HSE06 on r2SCAN geometries run on a-InGaZnO₄, O atom (bonded to 1 In, 1 Ga and 1 Zn; to 1 In, 1 Ga and 2 Zn without the defect; 2.56 Å from the defect) at interstitial H (charge -1; as a hydroxyl; nearest metals Zn at 2.4 Å, Zn at 2.5 Å, In at 2.6 Å, Zn at 3.0 Å and Ga at 3.4 Å) (remark: such values missed their lab check; a learned potential made the glass; metals trap two of the electrons, and in HSE06 such forms are almost never as stable as charge +1) finished: oxygen-17 quadrupolar coupling C_Q = 5.65 MHz